Simulation summary

When rhombohedral LuCuOS in No. 166 is calculated with HSE, the conduction-band effective mass is 0.32 m_0.
When monoclinic HgBiSbF8 in No. 8 is calculated with r²SCAN, the heat of formation is -2.2 eV/atom.